Computed values

compound	case	functional	remark	result
beta-Si$_{3}$N$_{4}$	substitutional Hf impurity at the Si site, charge 0, atom: N with 3 Si at 1.76 to 1.77 Å and 1 Hf at 2.85 Å, 2.8 Å from the defect	HSE06 ΔSCF on r²SCAN geometries	such values missed their lab check	N 1s core-level shift relative to the same site in the perfect crystal 0.39 eV; N 1s core-level shift with respect to the site-averaged pristine bulk value 0.49 eV
SiO$_{2}$(101) (α-cristobalite, single SiOH: 4.9 nm⁻²)	N atom (in a molecule with no bond to the surface; bonded to 2 C and Si; accepting an H bond from O) of intact adsorbed SiH3(NiPr2), coverage 0.61 × 10¹⁴ cm⁻²	HSE06 ΔSCF on r²SCAN+rVV10 geometries	not checked against measurements	shift in N 1s binding energy from that of N bonded to 2 C and Si in SiH$_{3}$(NiPr$_{2}$) vapor 0.49 eV